DFT results

MgScZnNi in F-43m | PBEsol (remark: without LO-TO splitting) | maximum zone-center phonon frequency (no LO-TO splitting) 280 cm^-1
ThSeF2 in Pmmn | PBEsol (remark: without LO-TO splitting) | maximum zone-center phonon frequency (no LO-TO splitting) 396 cm^-1